crystal & symmetry & system & functional & remark & result \\
\hline
Si4GeC3 & No. 215 & +1% [111] uniaxial strain & PW91 & - & total energy per atom referenced to zero strain 1.245 meV atom⁻¹; uniaxial stress (tension positive) 3.079 GPa \\
Hf2TiCrN4 & No. 10 & +3% equibiaxial strain in (100), other strain components zero & PBE & doubtful & total energy per atom referenced to zero strain 32.98 meV atom⁻¹ \\
CdZn3O4 & P3m1 & +4.5% uniaxial strain along [0001], other dimensions held & PBEsol & - & total energy per atom referenced to zero strain 17.02 meV atom⁻¹; uniaxial stress (tension positive) 9.412 GPa \\
CdHgZn2Se4 & No. 156 & +3% equibiaxial strain in (0001), other strain components zero & PBEsol & - & total energy per atom referenced to zero strain 15.58 meV atom⁻¹; mean in-plane stress σ∥ (positive = tensile) 3.233 GPa \\